DFT results

DFT-HSE06 gives Hg2CdTe3 (Cmc21) a calculated smallest valence-to-conduction band separation at the same k-point of 0.52 eV.